{"compound": "ZrTiAs(111) surface", "space_group": "P4/nmm", "method": "PBE", "work function [eV]": 3.82}
{"compound": "MnBrCl", "space_group": "Pmm2", "method": "r2SCAN+rVV10", "formation energy [eV per atom]": -1.36}